Simulation summary

Ti2Cr (Cmcm) / vdW-DF3-opt1 / volume: 14.6 Å³/atom
Ti$_7$Ir (Pm$\bar{3}$) / LAK / volume: 17.0 Å³/atom